Calculations on the reaction CCTBA → CO* + C11H10Co2O5* (dissociative adsorption) on bare monoclinic HfO$_2$($\bar{1}$11) (1.31 nm² cell) with HSE06-D3(BJ)//r2SCAN+rVV10 (remark: not checked against measurements; its electronic state is in doubt) yield an E$_{rxn}$ (product vs. separated reactants) of -0.33 eV.

Calculations on silicon incorporated on the germanium sublattice complexed with aluminum incorporated on the germanium sublattice in rutile GeO$_2$ (charge 0, spin 1/2, about Cs symmetry, nucleus: O with 1 Si at 1.78 Å and 2 Ge at 1.89 to 1.95 Å, 2.54 Å from the atom with the most spin, mean of 2 alike) with HSE06 hybrid DFT yield a ¹⁷O principal hyperfine coupling constant (smallest in magnitude) of 2.24 MHz, an oxygen-17 hyperfine interaction tensor eigenvalue with the middle absolute value of 2.39 MHz, a principal component of A(¹⁷O) with the largest absolute value of -14.2 MHz and a core correction A$_{1c}$ to the ¹⁷O Fermi-contact hyperfine coupling of 4.34 MHz.